First-principles data

At the LAK on r2SCAN geometries level, an O atom (bonded to 2 In and 1 Zn; 1.87 Å from the defect) at interstitial H (charge -1; as a hydroxyl; nearest metals Zn at 2.3 Å, Zn at 2.6 Å, In at 2.7 Å, In at 2.9 Å and In at 2.9 Å) in amorphous phase of In-Ga-Zn-O with 5:1:6 cation stoichiometry (remark: such values missed their lab check; a learned potential made the glass; it may ionize in a larger cell; metals trap two of the electrons, and in HSE06 such forms are almost never as stable as charge +1; includes a lasting rearrangement of the glass) shows a quadrupole coupling C_Q of ¹⁷O of 3.79 MHz.
According to LAK on r2SCAN geometries, an O atom (bonded to 3 Ga; 2.74 Å from the defect) at an O vacancy (charge +2; the missing O was bonded to 3 Ga; nearest metals Ga at 2.0 Å, Ga at 2.1 Å, Ga at 2.7 Å, Ga at 2.7 Å and Zn at 3.2 Å) in amorphous Ga-Zn mixed oxide with a molar Ga-to-Zn ratio of 5:1 (remark: such values missed their lab check; a learned potential made the glass) has a quadrupole coupling C_Q of ¹⁷O of 4.20 MHz.
At the HSE06 on r2SCAN geometries level, an O atom (bonded to 1 In and 2 Ga; 3.65 Å from the defect) at an O vacancy (charge +2; the missing O was bonded to 2 In and 1 Ga; nearest metals Ga at 2.0 Å, In at 2.1 Å, In at 2.5 Å, In at 3.0 Å and In at 3.2 Å) in amorphous In-Ga mixed oxide with a molar In-to-Ga ratio of 1:2 (remark: such values missed their lab check; a learned potential made the glass) shows a quadrupole coupling C_Q of ¹⁷O of 7.06 MHz.
According to LAK on r2SCAN geometries, an O atom (bonded to 3 In; 2.57 Å from the defect) at an O vacancy holding one H (charge -1; as H on metal; the missing O was bonded to 4 In; nearest metals In at 2.0 Å, In at 2.2 Å, In at 2.3 Å, In at 2.4 Å and Zn at 3.3 Å) in amorphous In-Zn mixed oxide with a molar In-to-Zn ratio of 5:1 (remark: such values missed their lab check; a learned potential made the glass; it may ionize in a larger cell; metals trap two of the electrons, and in HSE06 such forms are almost never as stable as charge +1) has a quadrupole coupling C_Q of ¹⁷O of 1.93 MHz.
At the HSE06 on r2SCAN geometries level, an O atom (bonded to 3 Ga at 1.87 to 1.90 Å) in amorphous In-Ga-Zn oxide (In:Ga:Zn = 3:2:1) (defect-free, quenched sample 7) (remark: such values missed their lab check; a learned potential made the glass) shows a quadrupole coupling C_Q of ¹⁷O of 4.81 MHz.
According to LAK on r2SCAN geometries, an O atom (bonded to 1 Ga and 2 Zn; 2.91 Å from the defect) at an O vacancy (charge 0; the missing O was bonded to 2 Ga and 1 Zn; nearest metals Ga at 1.6 Å, Zn at 1.8 Å, Ga at 2.3 Å, Ga at 2.5 Å and Zn at 3.4 Å) in amorphous Ga-Zn mixed oxide with a molar Ga-to-Zn ratio of 2:1 (remark: such values missed their lab check; a learned potential made the glass; the sign means little, as η is near 1) has a quadrupole coupling C_Q of ¹⁷O of -3.95 MHz.
At the LAK on r2SCAN geometries level, an O atom (bonded to 1 Ga and 3 Zn; 3.95 Å from the defect) at interstitial H (charge -1; as H on metal; nearest metals Zn at 1.6 Å, Zn at 1.7 Å, Zn at 2.7 Å, Zn at 2.9 Å and Zn at 3.0 Å) in amorphous Ga-Zn oxide (Ga:Zn = 1:5) (remark: such values missed their lab check; a learned potential made the glass; usually not the lowest form at this charge; includes a lasting rearrangement of the glass) shows a quadrupole coupling C_Q of ¹⁷O of -3.12 MHz.
At the LAK on r2SCAN geometries level, an O atom (bonded to 1 In and 3 Zn; 3.83 Å from the defect) at an O vacancy (charge +2; the missing O was bonded to 2 In and 2 Zn; nearest metals Zn at 2.0 Å, In at 2.4 Å, Zn at 2.6 Å, In at 2.9 Å and Zn at 3.3 Å) in amorphous In-Zn mixed oxide with a molar In-to-Zn ratio of 1:5 (remark: such values missed their lab check; a learned potential made the glass) shows a quadrupole coupling C_Q of ¹⁷O of -2.20 MHz.
According to DFT (r2SCAN), an O atom (bonded to 4 In at 2.12 to 2.25 Å) in amorphous In2O3 (defect-free, quenched sample 6) (remark: such values missed their lab check; a learned potential made the glass) has a quadrupole coupling C_Q of ¹⁷O of -2.28 MHz and a field-gradient asymmetry η of 0.33.
At the DFT (r2SCAN) level, an O atom (bonded to 1 In and 3 Zn at 1.91 to 2.13 Å) in amorphous In-Zn mixed oxide with a molar In-to-Zn ratio of 1:3 (quenched structure 7, no defects) (remark: such values missed their lab check; a learned potential made the glass; the sign means little, as η is near 1) shows a quadrupole coupling C_Q of ¹⁷O of -1.95 MHz and a field-gradient asymmetry η of 0.95.
According to DFT (r2SCAN), an O atom (bonded to 4 In; 3.04 Å from the defect) at an O vacancy (charge +2; the missing O was bonded to 4 In; nearest metals In at 2.1 Å, In at 2.3 Å, In at 2.5 Å, In at 2.6 Å and In at 3.3 Å) in amorphous In-Zn mixed oxide with a molar In-to-Zn ratio of 2:1 (remark: such values missed their lab check; a learned potential made the glass) has a quadrupole coupling C_Q of ¹⁷O of 2.35 MHz and a field-gradient asymmetry η of 0.82.
According to LAK on r2SCAN geometries, an O atom (bonded to 1 Ga and 2 Zn; 3.04 Å from the defect) at an O vacancy with one H 3.8 Å away (charge -1; as H on metal; the missing O was bonded to 3 Ga; the metals nearest to the vacant site are Ga at 1.4 Å, In at 2.1 Å, Zn at 2.4 Å, Ga at 3.3 Å and Ga at 3.4 Å) in amorphous In-Ga-Zn oxide (In:Ga:Zn = 1:3:2) (remark: such values missed their lab check; a learned potential made the glass; metals trap two of the electrons, and in HSE06 such forms are almost never as stable as charge +1) has a quadrupole coupling C_Q of ¹⁷O of 4.91 MHz.
According to DFT (r2SCAN), an O atom (bonded to 3 In and 1 Ga; 2.98 Å from the defect) at an O vacancy (charge +2; the missing O was bonded to 1 In, 1 Ga and 1 Zn; nearest metals Zn at 2.3 Å, In at 2.4 Å, Ga at 2.6 Å, In at 3.0 Å and In at 3.2 Å) in amorphous phase of In-Ga-Zn-O with 2:3:1 cation stoichiometry (remark: such values missed their lab check; a learned potential made the glass; includes a lasting rearrangement of the glass) has a quadrupole coupling C_Q of ¹⁷O of -1.25 MHz and a field-gradient asymmetry η of 0.77.
According to HSE06 on r2SCAN geometries, an O atom (bonded to 3 Zn; to 4 Zn without the defect; 3.97 Å from the defect) at an O vacancy with one H 3.9 Å away (charge -1; as H on metal; the missing O was bonded to 1 Ga and 3 Zn; the metals nearest to the vacant site are Zn at 1.5 Å, Zn at 1.6 Å, Zn at 1.8 Å, Zn at 2.0 Å and Zn at 3.3 Å) in amorphous Ga-Zn mixed oxide with a molar Ga-to-Zn ratio of 1:2 (remark: such values missed their lab check; a learned potential made the glass; metals trap two of the electrons, and in HSE06 such forms are almost never as stable as charge +1) has a quadrupole coupling C_Q of ¹⁷O of 4.46 MHz.
At the HSE06 on r2SCAN geometries level, an O atom (bonded to 2 In, 1 Ga and 1 Zn; 3.88 Å from the defect) at an O vacancy with one H 2.2 Å away (charge -1; as H on metal; the missing O was bonded to 1 In, 1 Ga and 1 Zn; the metals nearest to the vacant site are In at 1.6 Å, Ga at 1.7 Å, Zn at 2.5 Å, Zn at 2.7 Å and Ga at 3.7 Å) in a-InGaZnO₄ (remark: such values missed their lab check; a learned potential made the glass; metals trap two of the electrons, and in HSE06 such forms are almost never as stable as charge +1) shows a quadrupole coupling C_Q of ¹⁷O of -3.61 MHz.
At the DFT (r2SCAN) level, an O atom (bonded to 1 In and 3 Zn at 1.90 to 2.19 Å) in amorphous phase of In-Ga-Zn-O with 2:1:3 cation stoichiometry (quenched structure 7, no defects) (remark: such values missed their lab check; a learned potential made the glass) shows a quadrupole coupling C_Q of ¹⁷O of -2.48 MHz and a field-gradient asymmetry η of 0.22.
According to LAK on r2SCAN geometries, an O atom (bonded to 4 In; 3.77 Å from the defect) (the lower in coupling of 2 such) at an O vacancy with one H 3.3 Å away (charge -1; as H on metal; the missing O was bonded to 2 Ga and 1 Zn; the metals nearest to the vacant site are Ga at 1.6 Å, In at 2.0 Å, Ga at 2.2 Å, Zn at 3.3 Å and In at 3.7 Å) in amorphous In-Ga-Zn oxide (In:Ga:Zn = 10:1:1) (remark: such values missed their lab check; a learned potential made the glass; it may ionize in a larger cell; metals trap two of the electrons, and in HSE06 such forms are almost never as stable as charge +1; includes a lasting rearrangement of the glass) has a quadrupole coupling C_Q of ¹⁷O of -2.61 MHz.
According to DFT (r2SCAN), an O atom (bonded to 3 In and 1 Ga at 2.02 to 2.60 Å) in amorphous In-Ga oxide (In:Ga = 3:1) (defect-free, quenched sample 7) (remark: such values missed their lab check; a learned potential made the glass) has a quadrupole coupling C_Q of ¹⁷O of 3.45 MHz and a field-gradient asymmetry η of 0.67.
According to HSE06 on r2SCAN geometries, an O atom (bonded to 2 In and 2 Zn; 2.91 Å from the defect) at an O vacancy holding two H (charge +2; as one H on metal and a hydroxyl; the missing O was bonded to 2 In, 1 Ga and 1 Zn; nearest metals In at 2.2 Å, Zn at 2.2 Å, In at 2.3 Å, Ga at 2.3 Å and In at 3.4 Å) in amorphous In-Ga-Zn oxide (In:Ga:Zn = 5:1:3) (remark: such values missed their lab check; a learned potential made the glass) has a quadrupole coupling C_Q of ¹⁷O of -2.42 MHz.
According to HSE06 on r2SCAN geometries, an O atom (bonded to 3 Ga at 1.83 to 1.90 Å) in a-Ga₂O₃ (quenched structure 7, no defects) (remark: such values missed their lab check; a learned potential made the glass) has a quadrupole coupling C_Q of ¹⁷O of 4.55 MHz.
According to LAK on r2SCAN geometries, an O atom (bonded to 1 In and 3 Zn; 3.87 Å from the defect) at an O vacancy with one H 2.0 Å away (charge -1; as H on metal; the missing O was bonded to 3 In and 1 Zn; the metals nearest to the vacant site are Zn at 1.5 Å, In at 2.0 Å, In at 2.3 Å, In at 2.8 Å and In at 3.0 Å) in amorphous In-Zn oxide (In:Zn = 1:1) (remark: such values missed their lab check; a learned potential made the glass; it may ionize in a larger cell; metals trap two of the electrons, and in HSE06 such forms are almost never as stable as charge +1) has a quadrupole coupling C_Q of ¹⁷O of -2.45 MHz.
At the HSE06 on r2SCAN geometries level, an O atom (bonded to 3 Ga; 2.95 Å from the defect) at an O vacancy (charge 0; the missing O was bonded to 3 Ga; nearest metals Ga at 1.4 Å, Ga at 1.8 Å, Ga at 2.2 Å, Ga at 3.4 Å and Ga at 3.4 Å) in amorphous In-Ga oxide (In:Ga = 1:5) (remark: such values missed their lab check; a learned potential made the glass) shows a quadrupole coupling C_Q of ¹⁷O of 4.81 MHz.
At the HSE06 on r2SCAN geometries level, an O atom (bonded to 1 In and 2 Ga; 3.62 Å from the defect) at an O vacancy holding one H (charge +1; as H on metal; the missing O was bonded to 1 In and 2 Ga; nearest metals Ga at 1.8 Å, Ga at 2.2 Å, In at 3.3 Å, In at 3.4 Å and Ga at 3.5 Å) in amorphous In-Ga-Zn oxide (In:Ga:Zn = 1:2:1) (remark: such values missed their lab check; a learned potential made the glass) shows a quadrupole coupling C_Q of ¹⁷O of 4.92 MHz.
According to HSE06 on r2SCAN geometries, an O atom (bonded to 1 In and 2 Zn; to 1 In and 3 Zn without the defect; 3.02 Å from the defect) at interstitial H (charge +1; as a hydroxyl; nearest metals Zn at 2.4 Å, Zn at 2.4 Å, Zn at 2.5 Å, Zn at 2.7 Å and In at 2.7 Å) in amorphous phase of In-Ga-Zn-O with 1:1:4 cation stoichiometry (remark: such values missed their lab check; a learned potential made the glass; the sign means little, as η is near 1) has a quadrupole coupling C_Q of ¹⁷O of 2.94 MHz.
According to HSE06 on r2SCAN geometries, an O atom (bonded to 2 Ga and 2 Zn; 2.97 Å from the defect) at interstitial H (charge -1; as a hydroxyl; nearest metals Zn at 2.4 Å, Zn at 2.5 Å, Ga at 2.6 Å, Ga at 2.7 Å and Zn at 2.7 Å) in amorphous Ga-Zn mixed oxide with a molar Ga-to-Zn ratio of 1:1 (remark: such values missed their lab check; a learned potential made the glass; metals trap two of the electrons; includes a lasting rearrangement of the glass) has a quadrupole coupling C_Q of ¹⁷O of 2.73 MHz.
According to DFT (r2SCAN), an O atom (bonded to 1 In and 2 Ga; 3.10 Å from the defect) at an O vacancy (charge +2; the missing O was bonded to 3 Ga; nearest metals Ga at 2.2 Å, Ga at 2.2 Å, Ga at 2.8 Å, Ga at 2.9 Å and Ga at 3.5 Å) in amorphous In-Ga mixed oxide with a molar In-to-Ga ratio of 1:1 (remark: such values missed their lab check; a learned potential made the glass) has a quadrupole coupling C_Q of ¹⁷O of 5.92 MHz and a field-gradient asymmetry η of 0.63.
According to HSE06 on r2SCAN geometries, an O atom (bonded to 2 In and 1 Ga at 1.80 to 2.17 Å) in amorphous In-Ga oxide (In:Ga = 2:1) (defect-free, quenched sample 7) (remark: such values missed their lab check; a learned potential made the glass) has a quadrupole coupling C_Q of ¹⁷O of 5.78 MHz.
At the DFT (r2SCAN) level, an O atom (bonded to 3 Zn at 1.87 to 1.91 Å) in amorphous In-Zn oxide (In:Zn = 1:2) (defect-free, quenched sample 6) (remark: such values missed their lab check; a learned potential made the glass) shows a quadrupole coupling C_Q of ¹⁷O of 4.95 MHz and a field-gradient asymmetry η of 0.29.
At the DFT (r2SCAN) level, an O atom (bonded to 2 In and 2 Zn; 3.19 Å from the defect) at an O vacancy with one H 4.3 Å away (charge -1; as H on metal; the missing O was bonded to 2 In and 2 Zn; the metals nearest to the vacant site are In at 1.7 Å, Zn at 1.9 Å, Zn at 2.0 Å, Zn at 2.6 Å and Zn at 3.3 Å) in amorphous In-Ga-Zn oxide (In:Ga:Zn = 1:1:2) (remark: such values missed their lab check; a learned potential made the glass; it may ionize in a larger cell; metals trap two of the electrons, and in HSE06 such forms are almost never as stable as charge +1; includes a lasting rearrangement of the glass) shows a quadrupole coupling C_Q of ¹⁷O of -2.00 MHz and a field-gradient asymmetry η of 0.12.